{"formula": "Ti(OiPr)4 adsorbed on bare wurtzite ZnO(10-10)", "case": "0.54 intact molecules per nm²", "xc": "r2SCAN+rVV10", "deformation energy of the surface [eV]": 0.90, "deformation energy of the adsorbate [eV]": 2.37, "adsorbate-surface interaction energy relative to the deformed fragments [eV]": -6.97, "ΔE_c,nl on adsorption (nonlocal dispersion term) [eV]": -1.08}
{"formula": "amorphous In-Ga-O with In:Ga = 1:5", "case": "O atom (neighbours Ga at 1.78 Å (which has 4 O), Ga at 1.98 Å (5 O), In at 2.11 Å (6 O)), sample 3, generated by quenching, no defect introduced, smeared by 1 eV, energy axis anchored to the peak position measured for ZnO", "xc": "r2SCAN with half a core hole", "remark": "not checked against measurements; a learned potential made the glass", "O K-edge absorption cross section at the 1st of 4 peaks [Mb]": 1.18, "O K-edge XANES peak height (absolute cross section, 2nd of 4 peaks) [Mb]": 0.92, "O K-edge absorption cross section at the 3rd of 4 peaks [Mb]": 0.80, "maximum cross-section of the 4th of 4 peaks in the O K-edge absorption spectrum [Mb]": 0.52}
{"formula": "gaseous CF3Cl", "case": "name: chlorotrifluoromethane", "xc": "binary-encounter-Bethe (BEB) theory on G0W0 levels//ωB97X-D3(BJ)", "remark": "not checked against measurements", "peak position of the electron-impact ionization cross section [eV]": 102}
{"formula": "gallium(III) phosphide", "case": "vacancy-Cd pair (V(P)–Cd(Ga)), charge +1, spin 1/2, about Cs symmetry, nucleus: Cd with 3 P at 2.49 Å, part of the defect, 3.96 Å from the atom with the most spin", "xc": "DD-PBE0 on HSE06 geometries", "remark": "this charge is never the stable one", "spin density integrated over the atom's Voronoi cell [electrons]": 0.126}
{"formula": "bare ZrN(100)", "case": "ordered monolayer of the phosphonic acid C12H27O3P (R-PO(OH)2 → RPO3H* + ½ H2, R = dodecyl), 4.77 molecules per nm², 1 per cell", "xc": "rev-vdW-DF2", "remark": "this kind of calculation missed its lab check", "monolayer thickness (top atom of the uncoated surface to top atom of the molecules, excluding H) [Å]": 16.9}
{"formula": "IrAl", "sg": "Pm-3m", "case": "Y diffusion by exchange with a vacancy, substituting for Ir, as a complex with a vacant Ir site", "xc": "r2SCAN", "remark": "not checked against measurements; the ideal crystal is unstable in this method; an upper bound; activation energies built on it missed their lab check", "barrier to long-range 3D migration [eV]": 4.32, "energy of the highest solute–vacancy exchange transition state above the lowest-energy solute–vacancy pair [eV]": 1.39}
{"formula": "Ru(acac)3* → Ru(CH3C(O)CHC(CH2)O)(acac)2* + H* step on ruthenium (10-15) bearing 10.6 adsorbed B atoms per nm²", "case": "1.69 nm² cell, acac: acetylacetonate", "xc": "r2SCAN+rVV10//rev-vdW-DF2", "remark": "the same calculation in rev-vdW-DF2 missed its lab check on clean surfaces' barriers; the surface itself rearranges; the search may have missed a lower arrangement of the layer", "transition-state energy relative to the gas-phase reactant [eV]": -3.20}
{"formula": "substitutional vanadium on the silicon site in the vicinity of the polar-face 4H-SiC/SiO2 interface", "case": "1.3 Å into the 4H-SiC from interface 2, the C face, (000-1), of 4H-SiC against SiO2, at a site bonded to 4 C, Fermi level at the VBM of 4H-SiC, against bcc V and Si", "xc": "HSE06", "remark": "one site in one model; a hybrid's energy for a metal is a doubtful reference; not checked against measurements", "formation energy (q = +1) [eV]": 0.84, "formation energy (q = 0) [eV]": 1.78, "formation energy (q = -1) [eV]": 3.95}
{"formula": "Ta in place of Si at the MoSi2(110) (tetragonal) / TiN(111) (Ti-terminated) coincidence interface", "case": "solute coverage 1 atom per 0.71 nm², 4:9 coincidence cell, 0.1° rotation, TiN strained 0.9% and 0.6%", "xc": "PBEsol", "remark": "the same calculation in r2SCAN missed its lab check; an idealized interface, with no sites tried inside the TiN; the conductor would break within itself first", "effect of solute on work of separation, per solute atom, Rice-Wang (positive = cohesion-enhancing, negative = embrittling), MoSi2-side fracture surface carrying the solute [eV]": -0.87}
{"formula": "α-cristobalite SiO2(101) slab bearing 4.9 single silanols (≡Si-OH) per square nanometer of surface", "case": "band of the Hf-Cl stretch of Cl bonded to Hf (mixed with the Hf-O stretch of OH bonded to Hf and Si; the lower in wavenumber of 2 such; one mode per cell) at the reacting site after the step O-HfCl3* + MeOH → O-HfCl2(OMe)* + HCl (earlier: HfCl4 binds at O-H and loses Cl as HCl), 1.6 nm² surface cell", "xc": "r2SCAN+rVV10", "remark": "the product may have lower forms", "average bond length for the stretching mode [Å]": 2.390, "axial component of the bond's Cartesian interatomic force constant [eV/Å²]": 10.8}
{"formula": "In-Ga-Zn oxide (amorphous, 1:1:2 metal atomic ratio)", "case": "O atom (bonded to 1 In, 1 Ga and 1 Zn; 3.59 Å from the defect) at an O vacancy (charge 0; the missing O was bonded to 1 Ga and 2 Zn; nearest metals Zn at 1.6 Å, Ga at 1.6 Å, Zn at 2.1 Å, Zn at 3.3 Å and Ga at 3.3 Å)", "xc": "HSE06 on r2SCAN geometries", "remark": "such values missed their lab check; a learned potential made the glass; includes a lasting rearrangement of the glass", "C_Q (e²qQ/h) of ¹⁷O [MHz]": 6.00}
{"formula": "hafnium orthosilicate", "sg": "I41/amd", "case": "vacancy-F pair (V(Hf)–F(O)), charge 0, spin 1/2, about C1 symmetry, nucleus: Hf with 8 O at 1.97 to 2.39 Å, 2.39 Å from the atom with the most spin", "xc": "PBEsol on HSE06 geometries", "remark": "this charge is never the stable one; the isotropic part lacks core polarization", "Hf-177 isotropic HFCC [MHz]": -10.1, "¹⁷⁷Hf dipolar HFC A_dip (A∥ = A_iso + 2A_dip) [MHz]": -0.41}